First-principles data

We ran r²SCAN+rVV10//rev-vdW-DF2 on the surface reaction H2(ad) → 2 H(ad) on Ru(10-15) with coadsorbed C2H5 (5.9 nm⁻²) (surface cell area 1.35 nm²) (remark: the same calculation in rev-vdW-DF2 missed its lab check on clean surfaces' barriers; the layer rearranges into a lower form than its reference; the barrier may be too high, as the path starts above the reactants' lowest state; counts from the reactant's rearranged layer; the top may be too high, as its layer is in a higher form than the reactant's; the search may have missed a lower arrangement of the layer) and found that its reverse reaction barrier with respect to separately adsorbed products is 1.64 eV.
We ran RPBE//rev-vdW-DF2 on the bond-breaking step MoO2Cl* → MoOCl* + O* on oxygen-precovered molybdenum (110), 8.0 O nm⁻² (surface cell area 1.12 nm²) (remark: the barrier may be too high, as the path starts above the reactants' lowest state; the saddle has no imaginary mode on a rigid slab; the layer rearranges into a higher form than its reference, and a lower one may exist) and found that its reverse reaction barrier with respect to separately adsorbed products is 0.86 eV and its transition-state destabilisation relative to the clean surface, both energies referenced to the gas (positive = less stable) is 1.76 eV.
We ran rev-vdW-DF2 on H2* + Cl* → HCl* + H* over Rh(111) at an Cl precoverage of 4.0 per nm² (surface cell area 1.01 nm²) (remark: this method missed its lab check on clean surfaces' barriers; an adsorbed state may be short-lived; a stray imaginary mode, so a lower structure may lie near; DFT didn't follow the whole path; the top lies below the separated reactants or products) and found that its reverse reaction barrier with respect to separately adsorbed products is -0.23 eV.